DFT results

## H6 Pd1 Rb2 in Fm-3m, cubic, under biaxial strain of +0.5% in the (001) plane
PET-OMat-S+D3(BJ) (machine-learned potential) results
E_strain: 0.072 meV/atom
mean in-plane stress σ∥ (positive = tensile): 0.134 GPa

## ZnGaAsS in R3m, -0.8% biaxial strain in the (0001) plane
DFT-PBEsol results
calculated band gap Eg: 0.9 eV

## Ge1 Sb2 Se2 Te2 in R-3m, rhombohedral
SevenNet-l3i5 (machine-learned potential) results
lowest optical-branch frequency at the BZ center (negative for an imaginary mode): -60.06 cm⁻¹

## Ag1 Co4 Mn1 Se8 in F-43m, cubic
DFT-PBEsol results
electronic DOS in a window of about ±0.4 eV centered on the Fermi energy: 0.379 states/eV per atom
electron spin polarization in an energy window around EF: 21.55 %
largest on-site spin moment: 3.551 μB

## ordered Al0.25Ga0.75SI in Cm, monoclinic
HSE06+D3 results
effective mass of electrons: 0.39 mₑ

## Ag1 Cu2 Ni3 Sb2 in R3m, rhombohedral
DFT-PBEsol results
atomic volume: 14 Å^3/atom

## La4PdPt3Si4 in Cc
PBEsol+DMFT results
largest persistent d-electron local moment in the paramagnet: 0.018 μB
largest instantaneous d-shell magnetic moment: 0.741 μB
quasiparticle mass renormalization: 1.001

## D022 TiAl3
EAM (force field) results
remark: doubtful: it relaxed to a cell whose proportions differ from the given one's by over 8%
bulk modulus: 49 GPa
experiment: bulk modulus = 105.6 GPa (tI8, polycrystal, average of single-crystal constants)

## Cu3 S4 Sb1 in P-43m, cubic, under biaxial strain of -2% in the (110) plane
DFT-r2SCAN results
remark: doubtful: the cells may differ in a second way, such as a distortion that only some of them made, so their differences needn't come from the stated change
minimum distance from S to its nearest neighbors: 2.385 Å

## LiLu2FeO6 in R-3, spins 120° spiral
r2SCANh results
calculated band gap Eg: 2.3 eV

## Pt3 S5 Se5 Sn2 in P3m1, trigonal, P = 4 GPa
HSE06+D3(BJ) results
calculated band gap Eg: 0.2 eV

## Al1 Fe1 Mg1 Nb1 in F-43m, cubic, in the MgNbRuAl lattice
DFT-PBEsol results
arithmetic mean of the Voigt and Reuss shear moduli: 44.49 GPa
Young's modulus (Voigt–Reuss–Hill average): 117.8 GPa
elastic tensor component C11: 158.0 GPa
elastic tensor component C12: 87.77 GPa
elastic tensor component C44: 52.11 GPa